MACE-MPA-0 (machine-learned potential) predicts that MgLu2Zn (Fm-3m) has a polycrystalline longitudinal elastic wave velocity vl of 3.325 km/s, an aggregate shear-wave velocity VS of 1.895 km/s and a Debye temperature ΘD from the average sound velocity of 219.3 K. GGA-PBEsol gives Zr4AsP (Imma, #74) a polycrystalline longitudinal elastic wave velocity vl of 5.624 km/s, an aggregate shear-wave velocity VS of 2.946 km/s and a Debye temperature ΘD from the average sound velocity of 370.2 K. MACE-MPA-0 (machine-learned potential) predicts that Ga3AlP2N2 (Pm, #6) has a polycrystalline longitudinal elastic wave velocity vl of 5.580 km/s, an aggregate shear-wave velocity VS of 3.042 km/s and a Debye temperature ΘD from the average sound velocity of 403.6 K. GGA-PBEsol gives Sr3HfTi2Pt6 (Cmmm, #65) a polycrystalline longitudinal elastic wave velocity vl of 3.626 km/s, an aggregate shear-wave velocity VS of 1.784 km/s and a Debye temperature ΘD from the average sound velocity of 220.4 K. GGA-PBEsol gives K2CdThTeS3 (Pm, #6) a polycrystalline longitudinal elastic wave velocity vl of 3.276 km/s, an aggregate shear-wave velocity VS of 1.699 km/s and a Debye temperature ΘD from the average sound velocity of 184.8 K. HSE gives TiCrMo (Imma, #74) a polycrystalline longitudinal elastic wave velocity vl of 6.609 km/s, an aggregate shear-wave velocity VS of 3.223 km/s and a Debye temperature ΘD from the average sound velocity of 439.3 K. GGA-PBEsol gives Pd3Pt5B4 (Cm, #8) a polycrystalline longitudinal elastic wave velocity vl of 4.558 km/s, an aggregate shear-wave velocity VS of 1.923 km/s and a Debye temperature ΘD from the average sound velocity of 277.4 K. GGA-PBEsol predicts that antiperovskite rubidium auride oxide has a polycrystalline longitudinal elastic wave velocity vl of 2.567 km/s, an aggregate shear-wave velocity VS of 1.456 km/s and a Debye temperature ΘD from the average sound velocity of 150.5 K. r²SCAN predicts that Ga6N2SbAs3 (P1, #1) has a polycrystalline longitudinal elastic wave velocity vl of 5.239 km/s, an aggregate shear-wave velocity VS of 3.044 km/s and a Debye temperature ΘD from the average sound velocity of 375.9 K. GGA-PBEsol predicts that CoNi3Al2 (P2/m) has a polycrystalline longitudinal elastic wave velocity vl of 6.346 km/s, an aggregate shear-wave velocity VS of 3.245 km/s and a Debye temperature ΘD from the average sound velocity of 483.4 K. GGA-PBEsol predicts that HfRu2Cd (P4/mmm, #123) has a polycrystalline longitudinal elastic wave velocity vl of 4.869 km/s, an aggregate shear-wave velocity VS of 2.496 km/s and a Debye temperature ΘD from the average sound velocity of 329.9 K. GGA-PBEsol predicts that MgZn3Cl8 (C2, #5) has a polycrystalline longitudinal elastic wave velocity vl of 2.152 km/s, an aggregate shear-wave velocity VS of 1.294 km/s and a Debye temperature ΘD from the average sound velocity of 142.2 K. PET-OMat-S (machine-learned potential) predicts that CrFe4Cu (F-43m, #216) has a polycrystalline longitudinal elastic wave velocity vl of 5.595 km/s, an aggregate shear-wave velocity VS of 3.296 km/s and a Debye temperature ΘD from the average sound velocity of 474.1 K. GGA-PBEsol gives Li2SrSnTe2Se2 (Fmm2) a polycrystalline longitudinal elastic wave velocity vl of 3.011 km/s, an aggregate shear-wave velocity VS of 1.661 km/s and a Debye temperature ΘD from the average sound velocity of 183.2 K. GGA-PBEsol predicts that RhCo3Pt2 (P2/m, #10) has a polycrystalline longitudinal elastic wave velocity vl of 5.287 km/s, an aggregate shear-wave velocity VS of 2.901 km/s and a Debye temperature ΘD from the average sound velocity of 412.6 K. PET-OMAD-S (machine-learned potential) predicts that ZrPtIn (F-43m, #216) has a polycrystalline longitudinal elastic wave velocity vl of 3.895 km/s, an aggregate shear-wave velocity VS of 1.515 km/s and a Debye temperature ΘD from the average sound velocity of 183.9 K.